Simulation summary

Task: estimate the revTPSS result for the rubidium copper nickel chloride Rb2CuNiCl6 (No. 164) (remark: doubtful: it includes the strain energy of another functional's geometry).
Answer: formation energy from the elements -1.16 eV/atom

Q: What does LDA give for HgLi2GeS2Se2 (No. 42)?
A: The formation energy from the elements is -0.74 eV/atom.

Q: What does r2SCAN give for Ti2VPt intermetallic (No. 40)?
A: The formation energy from the elements is -0.64 eV/atom.

Q: What does r2SCAN give for PtNi3 intermetallic (No. 139)?
A: The formation energy from the elements is -0.09 eV/atom.

Q: What does MACE-MPA-0 (machine-learned potential) give for Co9AuSn2 intermetallic (No. 164)?
A: The average volume per atom is 13.0 Å³/atom.

Task: estimate the WC result for AgCu2LaBi2 intermetallic (No. 164).
Answer: calculated E_gap 0.00 eV

Q: What does PBEsol give for gurimite (V2Ba3O8) ((0001) biaxial strain, ε = -1%)?
A: The hole conductivity effective mass (directional harmonic mean) is 2.165 mₑ, the strain energy is 1.465 meV per atom and the mean biaxial stress (tension positive) is -1.297 GPa.

Q: What does HSE06 give for Rh2NiCu2Al5 intermetallic (No. 8)?
A: The calculated E_gap is 0.00 eV.

Task: estimate the PET-OMAD-S+D3(BJ) (machine-learned potential) result for SiSSe (P21/c) (-1% uniaxial strain along [001]).
Answer: strain energy 0.479 meV per atom and uniaxial stress σ (positive in tension) -0.654 GPa

Task: estimate the BEEF-vdW result for the calcium zirconium tungsten oxide CaZrWO6 (No. 149).
Answer: average volume per atom 14.0 Å³/atom

Task: estimate the HSE06+D3(BJ) result for C10H4Bi2S2 (No. 14) (remark: doubtful: it includes the strain energy of another functional's geometry).
Answer: formation energy from the elements 0.43 eV/atom

Q: What does PBEsol give for the ytterbium iron germanide YbFe2Ge2 (No. 139) (ferromagnetic (001) planes stacked antiferromagnetically)?
A: The largest on-site spin moment is 1.157 μ_B and the relative energy vs. the run started from ferromagnetic order is 4.68 meV per Fe atom.

Q: What does WC give for the lead cadmium tin sulfide Pb2CdSn2S5 (No. 166) ((0001) biaxial strain, ε = +1%)?
A: The calculated E_gap is 0.25 eV.

Task: estimate the PET-OMat-S (machine-learned potential) result for the lanthanum niobium carbide La2Nb2C3 (No. 12).
Answer: lowest zone-center optical phonon frequency (negative if imaginary) 93.85 cm-1

Task: estimate the LDA result for Co2Cu4Al9 (P-3m1).
Answer: density of states N(E) averaged over approximately EF ± 0.4 eV 0.238 states/eV per atom

Task: estimate the HISS result for C34H44 (No. 2) (under an applied pressure of 3 GPa).
Answer: me* 2.10 mₑ